Within DFT (LDA), tetragonal CsMnF₄ in P4/n (remark: doubtful: it includes the strain energy of another functional's geometry) is found to have a ΔE_f of -2.86 eV atom⁻¹. Within DFT (PBEsol), V substituting for Pt (4-fold site) in Pt2Si in P31m (1 in 18) is found to have a unit-cell edge length a of 6.453 Å and a c of 3.570 Å. A neutral S vacancy (site 1 of 3) in monoclinic Ti₂Pt₂S₃Se₅ in Pm (supercell size: 24 atoms) was studied in DFT (LDA), where its mean density of states in a window of roughly ±0.4 eV centred on E_F equals 0.402 states/eV per atom. Measurements on ZrSe2 (P-3m1) find an optical gap of 1.2 eV (nominal composition, actually Se-deficient, optical measurements). Within hybrid DFT (HSE06), ZrSe2 in C2/m is found to have a calculated band gap of 0.00 eV.